Compound & System & Method & Remark & Ordinary low-field Hall coefficient R$_H$ for B ∥ a at 295 K (negative for electrons) [×10⁻¹⁰ m³/C] & low-field ordinary Hall coeff. (295 K, B ∥ c, n-type negative) [×10⁻¹⁰ m³/C] & Directional mean of the ordinary Hall coefficient for ω$_{cτ}$ ≪ 1 at 295 K (R$_H$ < 0 for electrons) [×10⁻¹⁰ m³/C] \\
\hline
dhcp lanthanum & r2SCAN-relaxed structure & HSE06 + Boltzmann transport with a constant mean free path & the same calculation in r2SCAN missed its lab check; the structure isn't fully relaxed; the lattice has imaginary phonons at 295 K in one or more functionals & -1.34 & -1.96 & -1.55 \\